First-principles data

| crystal | symmetry | method | remark | highest-frequency Γ mode without LO–TO splitting [1/cm] |
|---|---|---|---|---|
| LiO3U | No. 167 | DFT-PBEsol | without LO-TO splitting | 709 |
| FeCo3Pt | P21/m | PET-OMat-S (machine-learned potential) | without LO-TO splitting | 245 |
| MnRhPdGa | F-43m | DFT-PBEsol | without LO-TO splitting | 236 |
| BrIrTe | No. 12 | PET-OMat-S+D3(BJ) (machine-learned potential) | without LO-TO splitting | 215 |
| TiC (titanium monocarbide) | No. 65 | DFT-PBEsol | without LO-TO splitting | 612 |
| WPt7 | I4/mmm | GFN1-xTB (tight binding) | without LO-TO splitting | 151 |
| CoAg6Cu5 | Immm | EAM (force field) | without LO-TO splitting | 213 |
| Pt2NiPdO8 | P-1 | rVV10 | without LO-TO splitting | 574 |
| PdRhV6 | No. 200 | MACE-MPA-0 (machine-learned potential) | without LO-TO splitting | 197 |
| Al3CoPt2 | No. 123 | DFT-PBEsol | without LO-TO splitting | 353 |
| Ca2Hf2O8Zr | No. 12 | MACE-MPA-0 (machine-learned potential) | without LO-TO splitting | 626 |
| BGaO4Sr | No. 62 | MACE-MPA-0 (machine-learned potential) | without LO-TO splitting | 1221 |